Simulation summary

Formula & System & Functional & Remark & Hole capture cross section by direct multiphonon emission at 300 K for the defect in charge state -1 [cm²] \\
\hline
zinc blende SiGe & Si vacancy defect next to a substitutional Ga impurity at the Si site, alloy with ordered site occupancy, spin-only moment 1 μ_B at charge state 0, 0 μ_B at charge state -1 & r2SCAN + one-dimensional multiphonon theory with HSE06 coupling & the same atoms are lower as another defect; the spin is unsure; may be a broken-symmetry spin state; from an extrapolated curve; other routes probably dominate; such values missed their lab check badly, and real capture can be far faster & 1.5e-14 \\